formula; case; functional; remark; kinetic barrier from the starting point of the reaction pathway [eV]; energy of the transition state with respect to the infinitely separated reactants [eV]
α-quartz SiO2(0001) with a surface F density of 9.7 nm⁻²; etch step (*O)2SiF2 + HF(g) + NH3(g) → (*O)SiF3 + *OH + NH3(g) (HF breaking the Si-O back bond, with NH3 as the proton's relay), computational cell spanning 1.44 nm² in the surface plane; HSE06-D3(BJ)//r2SCAN+rVV10; "r2SCAN+rVV10 missed its lab check on barriers; a barrierless path may exist; a higher saddle may lie on the way; the saddle covers only a later part of the step"; 0.23; -0.53